Task: estimate the LAK on r2SCAN geometries result for an O atom (neighbours In at 2.06 Å (which has 4 O), In at 2.09 Å (6 O), Zn at 2.14 Å (5 O); 3.47 Å from the defect) at an O vacancy holding one H (charge 0; as H on metal; the missing O was bonded to 1 In, 1 Ga and 1 Zn; nearest metals Zn at 1.7 Å, In at 2.1 Å, Ga at 2.5 Å, Zn at 3.2 Å and Zn at 3.5 Å) in InGaZnO4 quenched into the amorphous state at 270 K ps⁻¹ (remark: not checked against measurements; a learned potential made the glass; this form is never the stable one in HSE06).
Answer: oxygen-17 isotropic hyperfine coupling (HFC) -69.0 MHz, ¹⁷O hyperfine principal value (smallest in magnitude) -48.0 MHz, ¹⁷O hyperfine coupling A_yy (intermediate-magnitude principal value) -49.0 MHz and largest-magnitude ¹⁷O A-tensor principal component -110 MHz